* gaseous SiCl3(OAc), name: (acetato)trichlorosilane: G0W0@ωB97X-D3(BJ)//ωB97X-D3(BJ) (remark: not checked against measurements) binding energy of occupied level 17, counted from the highest, with levels of like energy grouped 20.8 eV, binding energy of occupied level 18, counted from the highest, with levels of like energy grouped 24.9 eV, binding energy of occupied level 19, counted from the highest, with levels of like energy grouped 25.7 eV, binding energy of occupied level 20, counted from the highest, with levels of like energy grouped 26.7 eV, binding energy of occupied level 21, counted from the highest, with levels of like energy grouped 31.9 eV, binding energy of occupied level 22, counted from the highest, with levels of like energy grouped 34.3 eV
* aqueous [Cu(C6H12NO4)(H2O)2]⁺ ion, distorted octahedral, doublet, ligand bound by 2 alcohol OH, 1 amine N and 1 carboxyl O, protonated at coordinated alcohol O ×2; ligand, in any protonation state: bicinate: ωB97M-V/SMD//B3LYP-D4 with no outer waters E(HOMO) -9.781 eV, lowest unoccupied MO energy (orbital may be spatially diffuse) -0.560 eV, continuum solvation energy -350.2 kJ mol⁻¹, magnitude of the dipole moment with the center of mass as origin 13.86 D
* interstitial O near the interface of Al2SiO5 on GaN(0001), 1.3 Å into the amorphous Al2SiO5 from interface 2, the N face, (000-1), of GaN against Al2SiO5, bonded to 2 Al + 1 Si at charge +2, bonded to 3 Al at charge -2: DFT-HSE06 (remark: one site in one model; the defect moves or rebonds away from this site; this method missed its lab check) Fermi-contact term A_iso for N-14, atom of highest spin density, q = +2 19.0 MHz
* amorphous In-Ga-Zn-O (In:Ga:Zn = 2:1:2), O atom (bonded to 2 In and 1 Ga; to 2 In, 1 Ga and 1 Zn without the defect; 3.37 Å from the defect) at interstitial H (charge -1; as H on metal; nearest metals In at 1.8 Å, In at 2.2 Å, Ga at 2.7 Å, Zn at 2.8 Å and Ga at 2.9 Å): LAK on r2SCAN geometries (remark: such values missed their lab check; a learned potential made the glass; usually not the lowest form at this charge) C_Q(¹⁷O) 2.38 MHz
* monoclinic hafnium(IV) oxide, Ta-S pair (Ta_{Hf}–S_{O}), charge -1, spin 1, on the O site with 3 Hf at a mean 2.08 Å, about C1 symmetry, nucleus: Ta with 6 O at 2.14 to 2.24 Å and 1 S at 2.33 Å, part of the defect and with the most spin: r2SCAN on HSE06 geometries (remark: transition-metal guests' couplings missed their lab check; the orbital term is left out, and may be large; the isotropic part lacks core polarization; in a test radical the isotropic part was over 25% off the all-electron value) tantalum-181 axial hyperfine constant (A∥ − a)/2 17.1 MHz
* Si4O5N2-covered Si(001), Si atom (bonded to 2 O at 1.63 Å and 2 N at 1.71 to 1.78 Å; bonded to the added O; 4.1 Å into the amorphous Si4O5N2 from the interface) at a Si dangling bond (backed by two N and one O) with added OH (charge 0; 4.2 Å into the amorphous Si4O5N2 from the interface) in a stack: DFT-HSE06 (remark: one small model of the interface) ground-state Si partial charge from intrinsic atomic orbitals 1.67 e
* zinc-blende GaSb [F-43m], interstitial Cl, in the lowest form on its migration path: DFT-HSE06 (remark: a rival form or path lies close; not checked against measurements) relaxation volume for q = -1, EF at the VBM 23.2 Å^3, relaxation volume in charge state -1 with the Fermi level at the conduction band minimum -1.3 Å^3
* In2O3:F (Ia-3, [F] = 4.8×10²⁰ cm⁻³, 1.04% of O sites), without spin-orbit coupling, periodic arrangement of neutral dopant atoms, undoped bulk r2SCAN cell dimensions: DFT-r2SCAN (remark: not checked against measurements) valence-band shift ΔEv relative to the undoped crystal, aligned at the host cores -0.013 eV, unfolded spectral weight of the valence band maximum 98 %, F-projected weight of the valence-band edge 0.0 %, CBM shift upon doping, with host-core alignment -0.041 eV, spectral weight PKm(k) of the conduction band edge state 100 %, F character of the CBM 0.2 %
* amorphous In-Ga-Zn-O (In:Ga:Zn = 1:4:1), Ga atom (bonded to 4 O; 3.32 Å from the defect) at interstitial H (charge -1; as a hydroxyl; nearest metals Ga at 2.4 Å, Ga at 2.7 Å, In at 2.8 Å, In at 3.0 Å and Ga at 3.1 Å): HSE06 on r2SCAN geometries (remark: such values missed their lab check; a learned potential made the glass; metals trap two of the electrons, and in HSE06 such forms are almost never as stable as charge +1; the sign means little, as η is near 1) C_Q (e²qQ/h) of ⁷¹Ga -26.2 MHz
* reaction Ni(dmap)2(g) + 3 SiH2Cl2(g) → NiSi2(s) + CH3N(CH3)CH2C(CH3)O(g) + CH3CHCH2(g) + CH3NCH2(g) + SiCl2(g) + H2(g) + 4 HCl(g) + H2O(g), dmap: 1-dimethylamino-2-propoxide: rev-vdW-DF2 (remark: this method missed its lab check, putting depositions too far uphill) electronic contribution to the reaction energy 4.68 eV, reaction free energy at 200 °C with each gas at 1 bar -0.38 eV, reaction free energy at 300 °C with each gas at 1 bar -1.34 eV, reaction free energy at 400 °C with each gas at 1 bar -2.30 eV
* a-InGaO (In:Ga = 2:1), O atom (neighbours Ga at 1.92 Å (which has 4 O), Ga at 1.93 Å (6 O), In at 2.23 Å (4 O), In at 2.62 Å (7 O); 2.34 Å from the defect) at an O vacancy (charge 0; the missing O was bonded to 2 In and 1 Ga; nearest metals In at 1.5 Å, In at 1.8 Å, Ga at 1.9 Å, Ga at 3.5 Å and In at 3.6 Å), 1 eV smearing, energy calibration from the experimental ZnO peak position: LAK with a full core hole on r2SCAN geometries (remark: not checked against measurements; a learned potential made the glass) O K-edge absorption intensity at the top of peak 1 of 3 (as a cross section) 0.94 Mb, σ_abs at O K-edge peak 2 of 3 0.89 Mb, O K-edge XANES peak cross-section (peak 3 of 3) 0.44 Mb
* NbN (niobium(III) nitride) [P-6m2, No. 187], fluorine trapped by the niobium vacancy: DFT-r2SCAN (remark: not checked against measurements) common logarithm of the vacancy content per matrix atom that puts half of the F in F–vacancy complexes at 100 °C -38.1, common logarithm of the vacancy content per matrix atom that puts half of the F in F–vacancy complexes at 400 °C -21.6, common logarithm of the vacancy content per matrix atom that puts half of the F in F–vacancy complexes at 800 °C -13.9
* a Ga vacancy near the interface of Si3N4 on the polar faces of Al0.25Ga0.75N, 5.8 Å into the Al0.25Ga0.75N from interface 1, the metal face, (0001), of Al0.25Ga0.75N against Si3N4, at a site bonded to 4 N: TASK (remark: one site in one model; one charge is only metastable; the defect moves or rebonds away from this site; the same calculation in HSE06 missed its lab check) Fermi level position above the Al0.25Ga0.75N VBM where the stable charge state changes between +4 and +3 -0.09 eV
* clean NiAl(110), ordered monolayer of the thiol C12H26S (R-SH → RS* + ½ H2, R = dodecyl), coverage 3.46 molecules nm⁻², 2 per surface cell: rev-vdW-DF2 (remark: this kind of calculation missed its lab check; such tilts were far too large) tail tilt ⟨θ⟩ from the surface normal 55 °
* amorphous ZrO2 layer between (001)-oriented TiN electrodes with an additional 5.2 oxygen atoms per square nanometre, O atom (bonded to 1 Ti at 1.97 Å and 2 Zr at 2.09 to 2.10 Å; 0.4 Å from the defect's centre; 2.0 Å into the amorphous ZrO2 from the electrode's outer plane) at an O vacancy (2.0 Å into the amorphous ZrO2 from the electrode's outer plane) in a stack: PBEsol ΔSCF on r2SCAN geometries (remark: atoms' shifts narrowly missed their lab check; one small model of the interface; includes a wider rearrangement of the stack; atoms move off their sites; the defect has rebonded away from its first site) O 1s BE shift vs. the same atom without the defect 0.69 eV, initial-state component of the O 1s CLS vs. the same atom in the defect-free cell 0.50 eV, core-hole screening contribution to the O 1s shift with respect to the same atom in the absence of the defect 0.19 eV
* amorphous In-Ga-Zn-O (In:Ga:Zn = 3:1:2), O atom (bonded to 2 In and 2 Ga; 3.00 Å from the defect) at an O vacancy (charge 0; the missing O was bonded to 3 In and 1 Ga; nearest metals In at 1.5 Å, Ga at 1.8 Å, In at 2.3 Å, In at 2.4 Å and Zn at 3.0 Å): HSE06 on r2SCAN geometries (remark: such values missed their lab check; a learned potential made the glass; it may ionize in a larger cell) C_Q(¹⁷O) -3.00 MHz
* bromellite (beryllium monoxide), F-F pair (F_{O}–F_{O}), charge 0, atom: F with 3 Be at 1.55 to 1.97 Å, part of the defect: r2SCAN ΔSCF (remark: such values missed their lab check, which had only other elements) F 1s core-level binding energy shift relative to substitutional F on the O site in charge state +1 -1.68 eV, initial-state term of ΔEB(F 1s) (reference: F on the O site, defect charge +1) -2.05 eV, core-hole screening contribution to the F 1s binding-energy shift with respect to substitutional F_O with charge +1 0.37 eV
* interstitial O near the a-Al2O3/a-In3GaZn2O8 interface, 3.4 Å inside amorphous In3GaZn2O8 from interface 2, 1×In + 1×O + 1×Zn bonding in charge state 0, 1×In + 2×Zn in charge state -2: TASK (remark: one site in one model; the glass itself may hold the carrier; the defect moves or rebonds away from this site; not converged with the cell's size; its depth differs with its charge; the same calculation in HSE06 missed its lab check) 0/-2 CTL referenced to the VBM of amorphous In3GaZn2O8 0.46 eV
* the gas-phase protolysis Mo(OH)F5 + H2O → Mo(OH)2F4 + HF: ωB97M-V//ωB97X-D3(BJ) (remark: this method missed its lab check on transition metals' reaction enthalpies) reaction enthalpy ΔHr (298 K) 10.1 kJ mol⁻¹, ΔrG(100 °C, 1 bar) 17.1 kJ mol⁻¹, ΔrG(200 °C, 1 bar) 18.6 kJ mol⁻¹, ΔrG(300 °C, 1 bar) 20.0 kJ mol⁻¹, ΔrG(400 °C, 1 bar) 21.3 kJ mol⁻¹
* Si (elemental silicon) [Fd-3m, No. 227], ordered substitutional alloy with Se occupying 1/16 of the Si sites, R3m Si15Se cell, zero net charge, [111] tensile loading, transverse and shear stresses relaxed: DFT-r2SCAN (remark: the cell distorts with no load, and only one orientation of that was followed; a metastable form, as the cell has a lower one with no load) strain energy at 1% tensile strain 1.0 meV atom⁻¹, strain energy at 2.5% tensile strain 6.1 meV atom⁻¹, strain energy at 5% tensile strain 23.6 meV atom⁻¹, strain energy at 7.5% tensile strain 51.6 meV atom⁻¹, strain energy at 10% tensile strain 88.4 meV atom⁻¹, strain energy at 12.5% tensile strain 132.2 meV atom⁻¹
* isolated Nb adatom on Ru(10-10): transition-state theory on RPBE with PBEsol's prefactor (remark: the same calculation in r2SCAN+rVV10 missed its lab check on barriers; the program warned about an electronic state; the slab's magnetism may be an artefact) hop frequency per pathway in the easiest direction at 25 °C 2.5e+08 s⁻¹, hop frequency per pathway in the easiest direction at 100 °C 1.8e+09 s⁻¹, hop frequency per pathway in the easiest direction at 250 °C 1.8e+10 s⁻¹, hop frequency per pathway in the easiest direction at 400 °C 6.2e+10 s⁻¹
* interstitial hydrogen near the interface of a HfO2/SiO2 stack on Si0.5Ge0.5(001) strained to the Si lattice, 1.3 Å into the amorphous SiO2 from interface 1, the upper (001) face of Si0.5Ge0.5 against SiO2, bonded to 1 Si at charge +1, bonded to 1 Si at charge -1, Fermi level at the VBM of Si0.5Ge0.5, against H2 molecules: DFT-r2SCAN (remark: one site in one model; not checked against measurements) defect formation energy in charge state -1 0.51 eV
* a-InGaO (In:Ga = 1:1), 108 O atoms, melt-quench model no. 7, without defects: DFT-r2SCAN (remark: not checked against measurements; a learned potential made the glass) mean O 1s core-level binding-energy shift in the initial-state approximation for the 9 sites bonded to 3 Ga, with respect to the mean of all O sites 0.17 eV, O 1s XPS binding energy shift from the all-O average (initial-state approximation, mean of the 33 sites bonded to 2 In and 1 Ga) -0.13 eV, O 1s XPS binding energy shift from the all-O average (initial-state approximation, mean of the 10 sites bonded to 2 In and 2 Ga) 0.30 eV, mean O 1s core-level binding-energy shift in the initial-state approximation for the 8 sites bonded to 3 In, with respect to the mean of all O sites -0.49 eV, O 1s XPS binding energy shift from the all-O average (initial-state approximation, mean of the 14 sites bonded to 3 In and 1 Ga) 0.14 eV, mean O 1s core-level binding-energy shift in the initial-state approximation for the 4 sites bonded to 4 In, with respect to the mean of all O sites -0.04 eV
* an extra Ti atom in amorphous HfAl2O5, charge 0, mean over cells' lowest sites: DFT-r2SCAN (remark: this method missed its lab check; a learned potential made the glass; an electronic state is unsure) shortest interatomic distance from Ti 2.00 Å